Calculated properties

PBE0-D3(BJ)/SMD//B3LYP-D4 with no outer waters run on aqueous binding of C3H2O4²⁻ to [Fe(H2O)6]²⁺ yielding [Fe(C3H2O4)(H2O)4] + 2 H2O, ligand, in any protonation state: malonate (remark: the same calculation in ωB97M-V/SMD missed its lab check; the method's mean absolute error on like measurements is 8.8 log units) finished: lg K for complex formation at 25 °C = 13.0
RPBE run on fcc Ir, Ga-vacancy complex, at the lowest point of the migration energy curve (remark: the same calculation in PBEsol missed its lab check) finished: lowest eigenvalue of the elastic dipole tensor (positive for lattice expansion) = -10.8 eV, intermediate eigenvalue of the elastic dipole tensor (positive for lattice expansion) = -10.0 eV, P1 (elastic dipole principal values ordered P1 ≥ P2 ≥ P3, positive for dilatation of the crystal) = -9.0 eV
r2SCAN meta-GGA run on Si dangling bond (backed by three N) near the interface of SiO2 on Si3N4, 2.0 Å into the amorphous Si3N4 from interface 1, total charge 0, reaction: Si-H → bare Si + H on a nearby anion (remark: one path at one site in one model; not checked against measurements) finished: activation barrier in the forward direction = 3.31 eV
PBEsol (partly with r2SCAN force constants) + T-matrix and Boltzmann transport run on zincite (ZnO), Er replacing Zn, q = +1, defect density 1×10²⁰ cm⁻³, without phonon-carrier scattering, orientational average (remark: the same calculation in r2SCAN missed its lab check on dopants that give free carriers; the defect's scattering is probably a little low) finished: κL reduction at room temperature = 44 %, increase in thermal resistivity at room temperature = 17 m K/kW